First-principles data

compound; space group; system; theory; remark; result
Hf₃Ti₃GeSi₂; P-62m; -; GGA-PBEsol; -; lowest optical phonon at the zone centre (negative if imaginary) 115.5 cm⁻¹
KRb3Al4As4O2; P1; -; PBEsol+D3(BJ); -; mean electron effective mass 0.21 m_e
YRu₂Ga₂B; P4/mmm; -; OFR2; -; density of states within about 0.4 eV of the Fermi level 0.363 states/eV per atom
Mg₂YAg (110) surface; F-43m; 7.4 Å thick; HSEsol+SOC; -; calculated band gap 0.00 eV
HfTiTaPd (110) surface; P4mm; 9.1 Å thick; GGA-PBEsol; -; work function 4.22 eV
MoBrCl3; C2/m; -; PBEsol+DMFT; -; calculated band gap 0.00 eV
AlPSiS; -; neutral S-on-P antisite in a sheet, 48-atom cell; vdW-DF-cx; doubtful: the cell's symmetry or starting geometry may have kept it from a lower structure; "net spin moment of the cell 0.500 μB; largest spin moment on one atom 0.029 μB"
Ga₆TeSe₅; P3m1; Fe_Ga defect (site 1 of 6), substituted fraction x = 1/18; rVV10; doubtful: the moment doesn't fit the electron count, so bands are partly filled on this k-mesh; "net spin moment of the cell 4.153 μB; largest spin moment on one atom 3.199 μB"
Pd2AgSn; Fm-3m; (110) surface, 9.0 Å film; r²SCAN+SOC; -; density of states within about 0.2 eV of the Fermi level 0.415 states/eV per atom
ordered In₀.₂Ga₀.₈P₀.₆As₀.₄; I-4m2; Se_As defect, substituted fraction x = 1/6; r²SCAN; -; "lattice constant a 3.981 Å; lattice constant c 28.32 Å; mean distance from the doped site to its 4 nearest neighbours 2.617 Å; change in volume per atom 0.871 %"
MoIr3; P63/mmc; Sr substituting for Mo, 1 in 6; TPSS; doubtful: it includes the strain energy of another functional's geometry; substitution energy 3.18 eV
CaPtAl (010) surface; Pbcm; 7.5 Å thick; HSE; doubtful; density of states within about 0.2 eV of the Fermi level 0.399 states/eV per atom
Rh₂AgGa₂ (100) surface; P4/mbm; 3.5 Å thick; optPBE-vdW; doubtful: it includes the strain energy of another functional's geometry; surface energy 1.54 J/m2
HgSnS; P21/m; (010) surface, 6.0 Å film; HSE; -; calculated band gap 1.25 eV
LaIr3Pt2; P6/mmm; neutral La vacancy, 36-atom cell, from the pure elements; PET-OMAD-S (machine-learned potential); -; formation energy 5.53 eV
RbIrTe₂; R-3m; -; PET-OMAD-S (machine-learned potential); -; volume 28.7 Å³/atom